DFT results

Within hybrid DFT (HSE06), V_O near the m-HfO2(001)/a-SiO2 interface (d = 3.5 Å from interface 2 into the monoclinic HfO2 layer, site with 3 Hf nearest neighbours) (remark: one site in one model; this method missed its lab check) is found to have an effective correlation energy U (charge -1) of 0.06 eV.

molecular O2 trapped interstitially in an amorphous In/Ga/Zn oxide, In:Ga:Zn = 2:1:3 (mean across sites adjacent to voids) was studied in DD-PBE0 (remark: a learned potential made the glass; not checked against measurements, and a related check on crystals missed), where its effective correlation energy U equals 0.15 eV.

Within DD-PBE0, substitutional N on the O site in amorphous Ga-Zn-O (Ga:Zn = 1:1) (oxygen position formerly bound to one gallium (1.80 Å) and two zinc atoms (1.85, 1.96 Å)) (remark: a learned potential made the glass; not checked against measurements, and a related check on crystals missed; a single hole may be bound too weakly; one site in one model) is found to have an effective correlation energy U of 0.55 eV.

Within DFT (r2SCAN), a peroxo defect of charge +2 arising from hole self-trapping in noncrystalline In-Ga oxide (In:Ga molar ratio 2:1) (on atoms up to a few Å from a valence-band-edge O atom initially bound to Ga at 1.86 and 1.87 Å and to In at 2.15 Å) (remark: a learned potential made the glass; not checked against measurements, and a related check on crystals missed; a single hole may be bound too weakly; one site in one model; includes a lasting rearrangement of the glass) is found to have an effective correlation energy U of -0.36 eV.

Within DFT (r2SCAN), H_i point defect near the interface of a-HfO2 on a-Al2O3 (site in a-Al2O3 at 0.8 Å from interface no. 2, bound to 1 O in the +1 state and to 2 Hf in the -1 state) (remark: one site in one model; the H stays a proton, with its electrons on the stack's own atoms; not converged with the cell's size; a charge may be bound only by the small cell; its depth differs with its charge; the same calculation in HSE06 missed its lab check) is found to have an effective correlation energy U (charge 0) of -3.21 eV.

an O vacancy near the interface of orthorhombic Hf0.5Zr0.5O2(100) on amorphous SiO2 (site bonded to 1 Hf and 1 Zr, 0.7 Å on the orthorhombic Hf0.5Zr0.5O2 side of interface 1) was studied in hybrid DFT (HSE06) (remark: one site in one model; this method missed its lab check), where its effective correlation energy U (charge +1) equals 0.45 eV.

Within HSE06 (relaxed in HSE06), molecular O2 trapped interstitially in an amorphous In/Ga/Zn oxide, In:Ga:Zn = 1:3:6 (at a void-edge site hosting molecular O2 (S = 1) at q = 0, neither O coordinated to a metal) (remark: a learned potential made the glass; not checked against measurements, and a related check on crystals missed; one site in one model) is found to have an effective correlation energy U of -0.15 eV.

a Si vacancy near the SiO2/4H-SiC interface, with SiO2 on both polar faces (0.7 Å into the 4H-SiC from interface 1, the Si face, (0001), of 4H-SiC against SiO2, at a site bonded to 3 C + 1 O) was studied in DFT (r2SCAN) (remark: one site in one model; the defect moves or rebonds away from this site; includes a wider rearrangement of the stack; its rebonding leaves an atom further out short of a bond; a broken-symmetry spin state; the same calculation in HSE06 missed its lab check), where its effective correlation energy U (charge 0) equals -0.24 eV.

Within hybrid DFT (HSE06), substitutional N on the O site in amorphous Ga-Zn-O (Ga:Zn = 5:1) (at the oxygen site whose three bonds to gallium measured 1.84, 1.92 and 1.96 Å before defect formation) (remark: a learned potential made the glass; not checked against measurements, and a related check on crystals missed; a single hole may be bound too weakly; one site in one model) is found to have an effective correlation energy U of 0.56 eV.

Within HISS, a-In-Ga-Zn-O (In:Ga:Zn = 10:1:1) containing an O_i defect (peroxide dumbbell when relaxed at charge 0, O–In 2.12 Å and O–Ga 2.15 Å at one end, O–In 2.17/2.18 Å at the other) (remark: a learned potential made the glass; not checked against measurements, and a related check on crystals missed; a single hole may be bound too weakly; one site in one model; a lower form of another sort isn't counted) is found to have an effective correlation energy U of -0.54 eV.

interstitial H near the interface of amorphous ZrO2 on amorphous Al2O3 (1.7 Å into the amorphous Al2O3 from interface 1, bonded to 1 O at charge +1, bonded to 1 Al at charge -1) was studied in hybrid DFT (HSE06) (remark: one site in one model; the H stays a proton, with its electrons on the stack's own atoms; this method missed its lab check), where its effective correlation energy U (charge 0) equals -1.56 eV.

Within DFT (r2SCAN), interstitial H near the interface of SiO2 on Si0.75Ge0.25(110) strained to Si (0.1 Å into the Si0.75Ge0.25 from interface 2, 2 Si neighbours at charge +1, 1 Si at charge -1) (remark: one site in one model; its depth differs with its charge; the same calculation in HSE06 missed its lab check) is found to have an effective correlation energy U (charge 0) of -0.30 eV.

near-interface N vacancy in Si2N2O/Si(001) (2.6 Å from interface 2 in a-Si2N2O, coordinated by 3 Si) was studied in HISS (remark: one site in one model; the defect moves or rebonds away from this site; a lower state of another sort isn't counted; the same calculation in HSE06 missed its lab check), where its effective correlation energy U (charge 0) equals 0.74 eV.

a vacant Si site near the boundary between HfO2 and a Si(001) substrate (interface 1: upper (001) face of Si next to HfO2, distance into Si: 1.7 Å, site coordination: 4 Si) was studied in HISS (remark: one site in one model; includes a wider rearrangement of the stack; not converged with the cell's size; the same calculation in HSE06 missed its lab check), where its effective correlation energy U (charge +1) equals 1.65 eV and its effective correlation energy U (charge 0) equals -1.07 eV.

Within HISS, the N_O defect in amorphous Ga2O3 (at the oxygen site whose three bonds to gallium measured 1.86, 1.89 and 1.96 Å before defect formation) (remark: a learned potential made the glass; not checked against measurements, and a related check on crystals missed; a single hole may be bound too weakly; one site in one model) is found to have an effective correlation energy U of 0.39 eV.

Within HISS, substitutional N at the O site in low-density amorphous InGaZnO4 (ρ = 5.24 g/cm³) (at an O position whose bonds measured 1.86 and 1.88 Å to Ga and 2.04 Å to Zn before the defect was introduced) (remark: a learned potential made the glass; not checked against measurements, and a related check on crystals missed; a single hole may be bound too weakly; one site in one model) is found to have an effective correlation energy U of 1.00 eV.

a Si vacancy near the interface of HfO2/SiO2 on Si0.75Ge0.25(001) strained to Si (1.7 Å into the Si0.75Ge0.25 from interface 1, the upper (001) face of Si0.75Ge0.25 against SiO2, at a site bonded to 1 Ge + 3 Si) was studied in HISS (remark: one site in one model; a nearby site is lower; a lower state of another sort isn't counted; includes a wider rearrangement of the stack; the same calculation in HSE06 missed its lab check), where its effective correlation energy U (charge 0) equals 0.68 eV.

Within r²SCAN+rVV10, a singly coordinated O bonded to one Hf near the a-HfO2/monolayer WS2 interface (d_int = 2.0 Å (in a-HfO2, from interface #1)) (remark: one site in one model; the same calculation in HSE06 missed its lab check) is found to have an effective correlation energy U (charge 0) of 0.32 eV.

interstitial H near the interface of pseudomorphic Al0.5Ga0.5N on GaN(0001) (2.4 Å into the Al0.5Ga0.5N from interface 1, the Ga face, (0001), of GaN against Al0.5Ga0.5N, bonded to 1 N at charge +1, bonded to 2 Al + 1 Ga at charge -1) was studied in HISS (remark: one site in one model; its depth differs with its charge; the same calculation in HSE06 missed its lab check), where its effective correlation energy U (charge 0) equals -1.97 eV.

substitutional N on the O site in amorphous In-Ga-O (In:Ga = 1:2) (oxygen position formerly bound to one gallium (1.84 Å) and two indium atoms (2.11, 2.19 Å)) was studied in hybrid DFT (HSE06) (remark: a learned potential made the glass; not checked against measurements, and a related check on crystals missed; a single hole may be bound too weakly; one site in one model; includes a lasting rearrangement of the glass), where its effective correlation energy U equals -0.27 eV.

Within DFT (r2SCAN), H_i at the Si3N4/Al0.25Ga0.75N interface for both polarities of Al0.25Ga0.75N (1.4 Å into the amorphous Si3N4 from interface 1, the metal face, (0001), of Al0.25Ga0.75N against Si3N4, bonded to 1 N at charge +1, bonded to 1 Si at charge -1) (remark: one site in one model; the defect moves or rebonds away from this site; the H stays a proton, with its electrons on the stack's own atoms; the same calculation in HSE06 missed its lab check) is found to have an effective correlation energy U (charge 0) of -1.79 eV.

Within HSE06 (relaxed in HSE06), O interstitial in amorphous In-Ga-O (In:Ga = 1:1) (at a site where it rests at charge 0 as a peroxide ion, with O bonded to In at 2.24 Å, In at 2.39 Å, In at 2.63 Å, and O bonded to In at 2.13 Å, In at 2.17 Å, Ga at 2.34 Å) (remark: a learned potential made the glass; not checked against measurements, and a related check on crystals missed; one site in one model; a lower form of another sort isn't counted) is found to have an effective correlation energy U of -0.92 eV.

a hole-induced peroxide defect (self-trapped holes, net charge +2) in amorphous In-Ga-Zn oxide of atomic ratio In:Ga:Zn = 4:1:1 (in a few-Å radius around an O site at the VB edge, original nearest neighbors In 2.05 Å, In 2.11 Å, In 2.15 Å) was studied in DD-PBE0 (remark: a learned potential made the glass; not checked against measurements, and a related check on crystals missed; a single hole may be bound too weakly; one site in one model), where its effective correlation energy U equals -0.18 eV.

near-interface O vacancy in GeO2/Ge(001) (2.5 Å from interface 2 in a-GeO2, coordinated by 2 Ge) was studied in DFT (r2SCAN) (remark: one site in one model; not converged with the cell's size; the same calculation in HSE06 missed its lab check), where its effective correlation energy U (charge +1) equals 0.22 eV and its effective correlation energy U (charge 0) equals 1.76 eV.